| Compound | Functional | Smallest bond length between C of the adsorbate and Ru of the surface [angstrom] | Smallest bond length between N of the adsorbate and Ru of the surface [angstrom] | d_max(C-N) within the adsorbate [angstrom] | d_C–C of the adsorbed species [angstrom] |
|---|---|---|---|---|---|
| CH3NC(CH2)NCH2/Ru(10-11) | rev-vdW-DF2 | 2.17 | 2.05 | 1.47 | 1.45 |